r2SCAN+rVV10 run on MnRu2Al (space group I4/mmm), -2% biaxial strain in the (001) plane finished: net spin moment = 0.00 μB/atom
DFT (PBEsol) run on HfZrO4 (space group Pmmn, No. 59), biaxially strained by +1.5% in the (001) plane finished: electron effective mass m* = 0.85 m_e
r2SCAN meta-GGA run on Ba2ScNbO6 (space group P4/mmm) finished: unit-cell edge length a = 4.116 Å, lattice parameter c = 8.305 Å, ρ = 6.002 g cm⁻³, mean nearest-neighbour (NN) spacing = 2.173 Å
DFT (PBEsol) run on ZrSbH3 (space group Cmcm) finished: electronic DOS in a window of about ±0.2 eV centered on the Fermi energy = 0.236 states/eV per atom
rev-vdW-DF2 run on InScAsCl (space group R3m, No. 160), at 8 gigapascals finished: min. optical phonon freq. at Γ (imag. as negative) = 35.87 1/cm
MACE-MPA-0 (machine-learned potential) run on K6BiAs (space group P4/mmm, No. 123) finished: C44 = 10.70 GPa, ν_VRH = 0.313, polycrystalline longitudinal elastic wave velocity vl = 2.671 km s⁻¹, aggregate shear-wave velocity VS = 1.394 km s⁻¹, Debye temperature ΘD from the average sound velocity = 139.3 K
DFT (PBEsol) run on hexagonal WC, biaxially strained by -3% in the (0001) plane finished: min. optical phonon freq. at Γ (imag. as negative) = 615.1 1/cm
DFT (PBE) run on LiCo6P4 (space group P-6m2, No. 187), biaxially strained by +4.5% in the (10-10) plane finished: electronic DOS in a window of about ±0.4 eV centered on the Fermi energy = 0.671 states/eV per atom, E(ε) − E(0) = 47.05 meV per atom, mean in-plane stress σ∥ (positive = tensile) = 13.96 GPa
DFT (PBE) run on GeSiO4 (space group P21) finished: volume per atom = 15.5 Å3/atom
CHGNet 0.3.0 (machine-learned potential) run on In2Te5 (space group I4/m, No. 87), +2.25% [001] uniaxial strain finished: E(ε) − E(0) = 0.527 meV per atom, applied uniaxial stress (σ > 0 for tension) = 0.221 GPa
r2SCAN meta-GGA run on PbHfO3 (space group Amm2) (remark: doubtful: it includes the strain energy of another functional's geometry) finished: E_form = -2.75 eV atom⁻¹
PBEsol+D3(BJ) run on GaAl2P3 (space group P3m1, No. 156) finished: calculated Eg (direct) = 2.158 eV